{"compound": "ScZr", "space_group": "P6̄m2, No. 187", "method": "r2SCAN", "heat of formation [eV atom⁻¹]": 0.03}
{"compound": "Cs₂SnSbF", "space_group": "R3m, No. 160", "method": "HSE06 with spin-orbit coupling", "Rashba contribution to the spin texture at the valence band edge (HSE06) [%]": 100}